Simulation summary

With MACE-MPA-0 (machine-learned potential), we obtain for La3In2Ga in P-3m1 an enthalpy of formation of -0.53 eV atom⁻¹.
Calculations on Y3Ni4Zn2 in C2/m with MACE-MPA-0 (machine-learned potential) yield an enthalpy of formation of -0.34 eV atom⁻¹.
With PBEsol, we obtain for Y5Ti3N8 in R-3m (C2/m site ordering, fraction of unlike pairs = 50%) an enthalpy of formation of -1.76 eV atom⁻¹.
With SevenNet-0 (machine-learned potential), we obtain for Sc3Co4Cu in R-3m an enthalpy of formation of -0.26 eV atom⁻¹.